1. Al5 Mo1 in P6322, Au dopant on a Mo site (Au_Mo), 1-in-8 replacement: DFT (r2SCAN) a 4.871 Å, length of lattice vector c 8.903 Å, mean distance between the dopant and its 12 nearest neighbours 2.837 Å, change in average atomic volume 0.715 %
2. Ag1 Cu1 Mg1 Y1 in F-43m, neutral vacant Mg site (Va_Mg), vs. pure elements, 32 atoms/cell: OFR2 (remark: doubtful: it includes the strain energy of another functional's geometry) formation energy E_f 1.88 eV
3. As3 Nb8 P5 in Cmm2, neutral vacant Nb site (Va_Nb) (site 3 of 5), vs. pure elements, 32 atoms/cell: rev-vdW-DF2 (remark: doubtful: it includes the strain energy of another functional's geometry) formation energy E_f 4.54 eV
4. CoNi3Cu2 in P4mm, (110) surface, 5.2 Å film: PET-OMat-S (machine-learned potential) γ_surf 2.21 J/m²
5. Mo2 Pt1 Ti1 in P42/mmc, neutral vacant Mo site (Va_Mo), 32-atom host supercell: DFT-PBEsol N(E) within ~0.4 eV of EF 1.085 states/eV per atom
6. Cd3O2S in Cc, (010) surface, 11.3 Å film: DFT-PBEsol E_vac − E_CBM 5.39 eV
7. Cu1 Ir3 in C2/m: HISS N(E) within ~0.4 eV of EF 0.454 states/eV per atom
8. N1 Ta1 Ti1 in P3m1: DFT-PBEsol N(E) within ~0.4 eV of EF 0.337 states/eV per atom, polycrystalline shear modulus in the Voigt-Reuss-Hill approximation 131.7 GPa, aggregate Young's modulus Y (VRH) 335.4 GPa, elastic constant C11 453.3 GPa, elastic constant C12 154.5 GPa, elastic constant C13 136.2 GPa
9. Bi1 Ti3 in C2, neutral Ti interstitial (Ti_i), 32-atom host supercell: r2SCAN+D3(BJ) N(E) within ~0.4 eV of EF 1.008 states/eV per atom
10. (11-20)-oriented Ag1 O1 Se1 Y1 surface in R-3m, slab thickness = 7.9 Å: DFT (LDA) E_vac − E_CBM 4.13 eV
11. Mg2LaZn2Sn2 in R-3m, (11-20) surface, 4.7 Å film: DFT-PBEsol γ_surf 0.74 J/m²
12. (100)-oriented Al1 Hf2 Si2 surface in Immm, slab thickness = 9.6 Å: HISS E_vac − EF 4.48 eV
13. ScAuIn in P63/mmc, (11-20) surface, 9.5 Å film: PET-OMat-S (machine-learned potential) γ_surf 0.99 J/m²
14. Co1 Ir2 Ti4 in R-3m, neutral Co-on-Ir antisite (Co_Ir), vs. pure elements, 28 atoms/cell: DFT (r2SCAN) formation energy E_f 1.72 eV
15. Au1 In1 Sn1 in F-43m, Zn dopant on an In site (Zn_In), 1-in-8 replacement: r2SCAN+D3(BJ) substitution energy E_sub 0.13 eV
16. Fe3 Ni2 Pt4 in C2/m: SevenNet-0 (machine-learned potential) polycrystalline shear modulus in the Voigt-Reuss-Hill approximation 42.44 GPa, aggregate Young's modulus Y (VRH) 118.8 GPa, Poisson's ratio (Hill) 0.399, polycrystalline P-wave velocity 4.144 km s⁻¹, transverse sound velocity vt of the polycrystalline aggregate 1.697 km s⁻¹, Debye temperature from elastic constants 241.1 K
17. (100)-oriented B4 Cr1 W3 surface in Imm2, slab thickness = 7.7 Å: rev-vdW-DF2 E_vac − EF 4.94 eV
18. (100)-oriented tritin tetroxide surface in Pbam, slab thickness = 14.6 Å: hybrid DFT (HSE06) calculated min. direct gap 1.584 eV
19. (100)-oriented Al2 Mo1 O6 surface in P42/mnm, slab thickness = 9.0 Å: hybrid DFT (HSE06) calculated min. direct gap 1.972 eV
20. Co3 Ir3 Ru1 in P63/m: DFT-PBEsol N(E) within ~0.4 eV of EF 1.323 states/eV per atom, spin polarization near EF 5.16 %, largest on-site spin moment 1.125 μ_B
21. C1 N3 Nb2 Ti2 in P4mm, neutral C-on-N antisite (C_N) (site 3 of 3), 32-atom host supercell: DFT (r2SCAN) average displacement of first-nearest-neighbor atoms away from the defect site -0.044 Å, max. displacement of host atoms 0.060 Å
22. Hf4 Se9 Sn1 Te1 in Cm, neutral Sn-on-Hf antisite (Sn_Hf) (site 1 of 4), 30-atom host supercell: HSE06+D3(BJ) calculated highest occupied to lowest unoccupied eigenvalue gap 0.077 eV
23. MgNi2AuN in P4/mmm, As substituting for N, 16.7% As: hybrid DFT (HSE06) N(E) within ~0.4 eV of EF 0.294 states/eV per atom
24. C6 Nb3 V2 W1 in Pm, Zr dopant on a Nb site (Zr_Nb) (site 3 of 3), 1-in-6 replacement: rMS-RPBEl N(E) within ~0.4 eV of EF 0.412 states/eV per atom
25. (001)-oriented uranium dodecaboride surface in Fm-3m, slab thickness = 3.7 Å: rVV10 N(E) within ~0.2 eV of EF 0.669 states/eV per atom
26. Ge3C2 in Imm2, (110) surface, 11.4 Å film: HISS+SOC (remark: doubtful: this k-mesh is coarse for a metal) VBM depth below vacuum 5.01 eV
27. Sb3 Si1 Ti2 in P-4m2, Cd dopant on a Sb site (Cd_Sb) (9-fold site), 1-in-12 replacement: DFT-PBEsol (remark: doubtful: the average over energy may be far from the value at the Fermi level itself, and can even change the other way) N(E) within ~0.4 eV of EF 0.468 states/eV per atom
28. GaAl4N5 in I-4, (100) surface, 10.4 Å film: rev-vdW-DF2 E_vac − E_CBM 5.19 eV
29. Ca2 Co3 O8 in C2/m: DFT-PBEsol volume per atom 10.9 Å³ per atom
30. C1 Ge10 Si5 in Pm, In dopant on a Ge site (In_Ge) (site 3 of 10), 1-in-20 replacement: r2SCAN+SOC N(E) within ~0.4 eV of EF 0.107 states/eV per atom
31. Ag2NiAu in Cmmm: DFT-PBEsol volume per atom 15.1 Å³ per atom
32. Ba2 Cu1 Ge1 Si2 in Fmmm, neutral vacant Cu site (Va_Cu), vs. pure elements, 24 atoms/cell: DFT (r2SCAN) formation energy E_f 1.06 eV